formula & system & theory & remark & quadrupole coupling C_Q of ⁷¹Ga [MHz] & field-gradient asymmetry η \\
\hline
amorphous InGaZnO$_{4}$ quenched at 270 K/ps & Ga atom (bonded to 4 O at 1.79 to 1.90 Å), no defects, quench #8 & r²SCAN & such values missed their lab check; a learned potential made the glass; the sign means little, as η is near 1 & 14.7 & 0.97 \\